Calculated properties

Q: What does r²SCAN+rVV10 give for a shorted ZrO2-based FeCAP (Pca21 phase, (111) orientation) with VN(111) electrodes terminated by nitrogen (d = 6 cation planes, B1-phase VN strained to be commensurate with the film, one domain, abrupt junctions, P referred to the cubic fluorite parent phase) (remark: not checked against measurements)?
A: The lowest eigenvalue of the in-plane strain tensor of the electrode matched to the film (tension positive) is -6.5 % and the higher principal epitaxial strain of the electrode on the film (tensile positive) is -4.0 %.

Q: What does B3LYP-D4/C-PCM with no outer waters give for the water-solvated [Si(C2H4NO2)2(OH)2] complex (octahedral, singlet, ligand bound by 2 amine N and 2 carboxyl O; ligand, in any protonation state: glycinate)?
A: The O-H bond distance (most positive H) is 0.967 Å, the zero-point vibrational energy (ZPVE) is 457.8 kJ mol⁻¹ and the coordination number of Si is 6.

Task: estimate the RPBE result for interstitial O at the (10-12) twin boundary in WC-type TaN (one solute atom per 0.69 nm²) (remark: not checked against measurements).
Answer: E_seg at the most stable site, relative to a bulk TaN interstitial site (negative = bound) -3.02 eV

Q: What does BEEF-vdW on rescaled rev-vdW-DF2 geometries give for substitutional Ti at a lattice site 2.3 Å below the stepped Ru(10-15) surface (remark: the same calculation in rev-vdW-DF2 missed its lab check on pure metals)?
A: The substitutional formation energy E_form (Ti supplied by solid titanium, Ru removed to solid ruthenium) is -1.58 eV and the E_segr from a like site at 3.9 Å depth to this site (negative if exothermic) is -0.37 eV.

Task: estimate the PBEsol ΔSCF on r²SCAN+rVV10 geometries result for a surface Co atom (bonded to 9 Co, and to O of the adsorbate; 0.1 Å above the adsorbate-free surface's top heavy atom; one of 2 alike) beside intact adsorbed MeCHO on adsorbate-free Co(0001) (adsorbate coverage of 1.19 per nm²) (remark: about the mean of a spin-split line).
Answer: ΔE_B(Co 2p3/2) relative to the substrate line -0.16 eV

Q: What does r²SCAN-D4//ωB97X-D3(BJ) give for the gas-phase dissociative electron attachment e⁻ + MoCp2Br → MoCp2 + Br⁻ (remark: not checked against measurements)?
A: The 0 K thermochemical threshold energy is -0.30 eV.

Task: estimate the r²SCAN+rVV10 result for an S vacancy near the interface of amorphous SiO2 on monolayer MoS2 (1.5 Å into the monolayer MoS2 from interface 1, total charge +2, reaction: H in the S vacancy + H on a nearby anion → the vacancy + H2) (remark: one path at one site in one model; the H2 is bound to the site; only H's modes are counted; not checked against measurements).
Answer: forward-barrier shift from zero-point motion with hydrogen -0.067 eV, ΔZPE of the forward barrier for D -0.047 eV, zero-point energy correction to the reverse barrier for hydrogen -0.100 eV, ZPE(transition state) − ZPE(final state) for deuterium -0.071 eV, ZPE(final state) − ZPE(initial state), H isotope 0.033 eV and reaction ZPE change, products minus reactants, with D 0.023 eV

Q: What does r²SCAN + Landauer transport give for the Σ29 (520)[001] symmetric tilt grain boundary in CsCl-type NiAl (remark: this method missed its lab check on pure metals' clean boundaries)?
A: The ASR (area-specific resistance) is 0.822 fΩ m², the electron reflection coefficient R (mean) is 45.3 % and the Landauer conductance per unit area is 0.5512 ×10¹⁵ S/m².

Task: estimate the PBEsol ΔSCF on r²SCAN geometries result for interstitial O in β-Si3N4 in P63/m (charge 0, atom: N with 1 O at 1.52 Å and 3 Si at 1.78 to 1.87 Å, 1.5 Å from the defect) (remark: such values missed their lab check).
Answer: N 1s BE shift referenced to the same crystallographic site in the pristine host 2.27 eV and ΔE_B(N 1s) relative to the perfect-crystal N site average 2.37 eV

Q: What does r²SCAN ΔSCF on r²SCAN+rVV10 geometries give for a surface Ge atom (bonded to 3 Ge, and to N of the adsorbate; 0.7 Å below the adsorbate-free surface's top heavy atom) beside intact adsorbed aniline on pristine p(2×2)-reconstructed Ge(100) with buckled dimers (adsorbate coverage of 0.78 per nm²) (remark: a 3p hole stands in for the 3d one)?
A: The Ge 3d5/2 core-electron binding energy (CEBE) from the adsorbate-free substrate's vacuum level on a scale anchored to one measured line is 34.20 eV, the ΔE_B(Ge 3d5/2) relative to the substrate line is 0.41 eV, the initial-state contribution to the Ge 3d5/2 core-level shift relative to the substrate peak is 0.30 eV and the final-state relaxation term in BE(Ge 3d5/2) − BE(substrate Ge 3d5/2) is 0.11 eV.

Task: estimate the r²SCAN on HSE06 geometries result for the complex formed by an Au substitutional and a B substitutional in Si-I (charge +1, spin 1/2, about C3v symmetry, nucleus: Si with 4 Si at 2.35 to 2.38 Å, 6.2 Å from the atom with the most spin, mean of 3 alike) (remark: sensitive to the k-mesh; the isotropic part lacks core polarization).
Answer: Fermi-contact hyperfine coupling a for silicon-29 -13.1 MHz and axial spin-dipolar term b of the ²⁹Si A-tensor (A∥ = a_iso + 2b) -3.71 MHz

Q: What does r²SCAN+rVV10//rev-vdW-DF2 give for Al(CH3)3 adsorbed on Al/Sc-terminated Al3Sc(111) (remark: the same calculation in rev-vdW-DF2 missed its lab check)?
A: The E_ad (negative = bound) is -1.15 eV and the formation energy with Al(s), CH4(g) and H2(g) as reference states is 1.02 eV.

Task: estimate the HSE06 on r²SCAN+rVV10 geometries result for polar Pca2₁ HfO2 containing Sr on 3.12% of cation sites together with compensating O-site vacancies on 1.56% of O sites (film orientation (111), biaxial strain -1%, one Hf31SrO63 SQS, switching path: uniform, via Pbcm, oxygen through the cation planes) (remark: not checked against measurements).
Answer: switching barrier E_b 179.4 meV per formula unit

Task: estimate the ωB97M-V/SMD//B3LYP-D4 with no outer waters result for aqueous [SeO2(OH)]⁻ (trigonal pyramidal, singlet).
Answer: lowest Se–oxo Wiberg bond index 1.09, largest Wiberg index of the Se–oxido bonds 1.10 and Wiberg index W_Se–OH 0.64

Task: estimate the scalar-relativistic r²SCAN result for the isolated neutral Ne–Si diatomic system (most stable electronic state found, plus sign indicates excess positive charge on the Si side).
Answer: dipole at 2.4 Å internuclear separation -0.69 D, dipole at 2.6 Å internuclear separation -0.45 D and dipole at 2.8 Å internuclear separation -0.29 D

Task: estimate the HSE06-D3(BJ)//r²SCAN+rVV10 result for the reaction O-H* + GaEt3 → O-GaEt2* + C2H6 (first ligand exchange) on hydroxylated monoclinic HfO2(-111), with 2.3 terminal OH and 2.3 bridging OH per nm² (1.31 nm² cell) (remark: not checked against measurements; other bonds change too).
Answer: reaction energy ΔE, separated reactants → separated products -2.52 eV and product-complex energy relative to the separated reactants (products adsorbed, not yet desorbed) -1.84 eV